At the r²SCAN level, orthorhombic TbCoSi (Pnma) shows an average Bader volume of Tb of 16.2 Å³, an average Bader volume of Co of 15.1 Å³ and an average Bader volume of Si of 18.7 Å³.
According to r²SCAN, orthorhombic ScSi2 (Cmcm) has an average Bader volume of Sc of 10.6 Å³ and an average Bader volume of Si of 19.9 Å³.
At the r²SCAN level, Y5Rh2Au2 (Cmce) shows an average Bader volume of Y of 16.4 Å³, an average Bader volume of Rh of 29.9 Å³ and an average Bader volume of Au of 35.8 Å³.
According to r2SCAN+rVV10, orthorhombic Ca2Co (Pnma) has an average Bader volume of Ca of 25.6 Å³ and an average Bader volume of Co of 38.7 Å³.
According to r²SCAN, monoclinic PaCrAl (C2/m) has an average Bader volume of Pa of 23.3 Å³, an average Bader volume of Cr of 16.2 Å³ and an average Bader volume of Al of 16.3 Å³.
According to r²SCAN, orthorhombic La12Ni5Sn (Immm) has an average Bader volume of La of 29.5 Å³, an average Bader volume of Ni of 24.2 Å³ and an average Bader volume of Sn of 46.5 Å³.
According to r²SCAN, monoclinic Cr5S8 (C2/m) has an average Bader volume of Cr of 9.4 Å³ and an average Bader volume of S of 22.3 Å³.
According to r2SCAN+rVV10, C6H12N2O8 (P21/c) has an average Bader volume of C of 5.9 Å³, an average Bader volume of H of 3.3 Å³, an average Bader volume of O of 16.6 Å³ and an average Bader volume of N of 12.7 Å³.
At the r²SCAN level, MoCr (Pm-3m) shows an average Bader volume of Mo of 16.0 Å³ and an average Bader volume of Cr of 11.4 Å³.
At the r²SCAN level, rhombohedral Tb2Fe17N3 (R-3m) shows an average Bader volume of Tb of 15.7 Å³, an average Bader volume of Fe of 12.5 Å³ and an average Bader volume of N of 10.1 Å³.
According to r2SCAN+U, ZrTiMoO6 (Pc) has an average Bader volume of Zr of 10.0 Å³, an average Bader volume of Ti of 6.9 Å³, an average Bader volume of Mo of 10.7 Å³ and an average Bader volume of O of 12.9 Å³.
According to r²SCAN, rhombohedral Li2Ba2TeO6 (R-3m) has an average Bader volume of Li of 3.0 Å³, an average Bader volume of Ba of 23.1 Å³, an average Bader volume of Te of 8.2 Å³ and an average Bader volume of O of 14.8 Å³.